| Crystal | Case | Functional | Remark | Result |
|---|---|---|---|---|
| In on Sn's site beside a vacancy of S in free-standing monolayer 1T-SnS2 | - | hybrid DFT (HSE06) | a lower bound, as the guest's own compounds aren't counted; not checked against measurements | E_form (neutral, Sn-rich, solid In reservoir) 0.65 eV; E_form (neutral, S-rich, solid In reservoir) -0.03 eV |
| W on In's site near the interface of amorphous Al2O3 on amorphous In3GaZn2O8 | 0.3 Å into the amorphous In3GaZn2O8 from interface 1 | DFT (r2SCAN) | one site in one model; one charge is only metastable; the same calculation in HSE06 missed its lab check | (+3/+2) charge transition level above the VBM of amorphous In₃GaZn₂O₈ 2.26 eV |
| amorphous In-Ga-Zn oxide (In:Ga:Zn = 5:1:3) | O atom (bonded to 3 In and 1 Zn; 3.70 Å from the defect) at interstitial H (charge -1; as H on metal; nearest metals In at 2.0 Å, In at 2.0 Å, Zn at 2.4 Å, Zn at 2.8 Å and In at 3.6 Å) | LAK on r2SCAN geometries | such values missed their lab check; a learned potential made the glass; usually not the lowest form at this charge; the sign means little, as η is near 1 | nuclear quadrupole coupling constant C_Q of ¹⁷O -2.09 MHz |
| amorphous SiO₂ with a surface OH density of 4.1 nm⁻² | band of the symmetric C-H stretch of CH3 bonded to N (2 modes per cell) at the reacting site after the step O-H* + O-Hf(NEtMe)3* → (O)2Hf(NEtMe)2* + HNEtMe (earlier: Hf(NEtMe)4 binds at O-H and loses NEtMe as HNEtMe), 1.5 nm² supercell | rev-vdW-DF2 | not checked against measurements; one small patch, and a learned potential made the glass; the product may have lower forms | integrated IR absorption intensity per cell, polarised along the surface normal 2.6 km/mol |